We ran DFT (r2SCAN) on Sr2ScGaS5 in Cmc21 (at 300 K) and found that its cubic forces at classical thermal displacements percent of harmonic is 20, its four phonon percent of heat carrying phonons scattering is 8 and its tunnelling percent of conductivity is 7.